Computed values

compound  functional  remark  result
fluorine incorporated in place of oxygen in an amorphous oxide of In, Ga and Zn in the atomic ratio 4:2:3  HSE06 (relaxed in HSE06)  a learned potential made the glass; not checked against measurements; a lower hop is often missed; one hop doesn't show how mobile it is  site-to-site σ of the lowest single-hop barrier, F moving in charge state +1 0.37 eV
H_i defect in amorphous Sn-Zn oxide, cation ratio Sn:Zn = 2:1  DD-PBE0  a learned potential made the glass; not checked against measurements; in r2SCAN it would probably ionise first at most sites; a larger cell would probably lower r2SCAN's barrier at some sites  σ(Ea,min) over sites for a single metal-to-metal H hop, q = -1 0.32 eV
Cl at an interstitial site in amorphous In-Ga-Zn oxide (In:Ga:Zn = 2:1:1 at. ratio)  HSE06 (relaxed in HSE06)  a learned potential made the glass; not checked against measurements; a lower hop is often missed; one hop doesn't show how mobile it is; the sites that gave a value needn't be typical  site-to-site σ of the lowest single-hop barrier, Cl moving in charge state -1 0.51 eV
an O vacancy in amorphous In-Hf-Zn oxide (In:Hf:Zn = 3:1:2)  DD-PBE0  a learned potential made the glass; not checked against measurements  standard deviation over sites of the lowest single-hop vacancy migration barrier, charge +2 0.29 eV
oxygen vacancy in amorphous In–Ga–Zn–O (In:Ga:Zn = 1:3:2)  r²SCAN  a learned potential made the glass; not checked against measurements  standard deviation over sites of the lowest single-hop vacancy migration barrier, charge +2 0.29 eV
Cl at an interstitial site in amorphous In-Ga-Zn oxide (In:Ga:Zn = 4:1:1 at. ratio)  HSE06 (relaxed in HSE06)  a learned potential made the glass; not checked against measurements; a lower hop is often missed; one hop doesn't show how mobile it is  site-to-site σ of the lowest single-hop barrier, Cl moving in charge state -1 0.46 eV
chlorine incorporated in place of oxygen in an amorphous oxide of In, Ga and Zn in the atomic ratio 2:3:1  r²SCAN  a learned potential made the glass; not checked against measurements; a lower hop is often missed; one hop doesn't show how mobile it is; the sites that gave a value needn't be typical  site-to-site σ of the lowest single-hop barrier, Cl moving in charge state +1 0.33 eV
O vacancy occupied by two H atoms in amorphous InGaZnO4 with a cooling rate of 3 K ps⁻¹  r²SCAN  a learned potential made the glass; not checked against measurements; in r2SCAN it would probably ionise first at some sites  std. dev. over sites of the lowest activation energy Ea for forming H2 from two metal–hydrogen bonds in one step (charge 0) 0.25 eV
interstitial H in amorphous In-Sn-Zn oxide (In:Sn:Zn = 4:1:1)  HSE06  a learned potential made the glass; not checked against measurements  σ(Em,min) over sites, proton hop to another O, q = +1 0.22 eV
interstitial H in amorphous In-Ga-Sn-Zn oxide (In:Ga:Sn:Zn = 2:1:1:2)  HSE06  a learned potential made the glass; not checked against measurements; in r2SCAN it would probably ionise first at some sites  σ(Ea,min) over sites for a single metal-to-metal H hop, q = -1 0.27 eV
O_i defect in amorphous In-Ga oxide, cation ratio In:Ga = 1:5  HSE06 (relaxed in HSE06)  a learned potential made the glass; not checked against measurements; a lower hop is often missed  standard deviation over sites of the lowest single-hop barrier (charge -2, the spare oxide ion moves on) 0.29 eV
one H substituting for O in amorphous In-Al-Zn oxide (In:Al:Zn = 3:1:2)  HSE06 (relaxed in HSE06)  a learned potential made the glass; not checked against measurements; in r2SCAN it would probably ionise first at some sites  σ(Ea,min) over sites for a single metal-to-metal H hop, q = +1 0.58 eV; σ of the lowest single-hop energy barrier over sites, metal-bound H → hydroxyl, charge +1 0.40 eV
O at an interstitial site in amorphous In-Ga-Zn oxide (In:Ga:Zn = 5:1:3 at. ratio)  HISS  a learned potential made the glass; not checked against measurements; it may sooner change its charge at most sites; a lower hop is often missed  standard deviation over sites of the lowest single-hop barrier (charge -2, the spare oxide ion moves on) 0.21 eV; standard deviation over sites of the lowest single-hop barrier (charge 0, the O-O bond passes to another pair of O) 0.28 eV
F_O defect in a-In-Zn-O (In/Zn = 1/5)  HSE06 (relaxed in HSE06)  a learned potential made the glass; not checked against measurements; a lower hop is often missed; one hop doesn't show how mobile it is; the sites that gave a value needn't be typical  site-to-site σ of the lowest single-hop barrier, F moving in charge state +1 0.42 eV
O-site vacancy in 5:1 In:Ta amorphous oxide (cation atomic ratio)  HSE06 (relaxed in HSE06)  a learned potential made the glass; not checked against measurements  standard deviation over sites of the lowest single-hop vacancy migration barrier, charge +2 0.34 eV
oxygen vacancy in amorphous In–Ga–Mg–O (In:Ga:Mg = 1:1:1)  DD-PBE0  a learned potential made the glass; not checked against measurements  standard deviation over sites of the lowest single-hop vacancy migration barrier, charge +2 0.33 eV
Cl_O defect in a-Ga-Zn-O (Ga/Zn = 1/1)  HSE06 (relaxed in HSE06)  a learned potential made the glass; not checked against measurements; a lower hop is often missed; one hop doesn't show how mobile it is  site-to-site σ of the lowest single-hop barrier, Cl moving in charge state +1 0.57 eV
H_i defect in amorphous In-Ti oxide, cation ratio In:Ti = 5:1  HISS  a learned potential made the glass; not checked against measurements  σ(Em,min) over sites, proton hop to another O, q = +1 0.33 eV
F_O defect in a-In-Zn-O (In/Zn = 1/1)  HSE06  a learned potential made the glass; not checked against measurements; a lower hop is often missed; one hop doesn't show how mobile it is; the sites that gave a value needn't be typical  site-to-site σ of the lowest single-hop barrier, F moving in charge state +1 0.67 eV
F on O's site in amorphous In-Ga-Zn oxide (In:Ga:Zn = 1:2:1)  r²SCAN  a learned potential made the glass; not checked against measurements; a lower hop is often missed; one hop doesn't show how mobile it is  site-to-site σ of the lowest single-hop barrier, F moving in charge state +1 0.40 eV
O_i in amorphous Ga2O3  HSE06 (relaxed in HSE06)  a learned potential made the glass; not checked against measurements; it may sooner change its charge at most sites; a lower hop is often missed  standard deviation over sites of the lowest single-hop barrier (charge 0, the O-O bond passes to another pair of O) 0.24 eV
one H substituting for O in amorphous Al-Sn-Zn oxide (Al:Sn:Zn = 1:2:4)  HSE06 (relaxed in HSE06)  a learned potential made the glass; not checked against measurements  σ of the lowest single-hop energy barrier over sites, metal-bound H → hydroxyl, charge +1 0.36 eV; σ(Ea,min) over sites for a single metal-to-metal H hop, q = +1 0.67 eV
Cl_O defect in a-Ga-Zn-O (Ga/Zn = 2/1)  HSE06 (relaxed in HSE06)  a learned potential made the glass; not checked against measurements; a lower hop is often missed; one hop doesn't show how mobile it is  site-to-site σ of the lowest single-hop barrier, Cl moving in charge state +1 0.87 eV
O-site vacancy in 5:1 In:Sb amorphous oxide (cation atomic ratio)  HISS  a learned potential made the glass; not checked against measurements  standard deviation over sites of the lowest single-hop vacancy migration barrier, charge +2 0.24 eV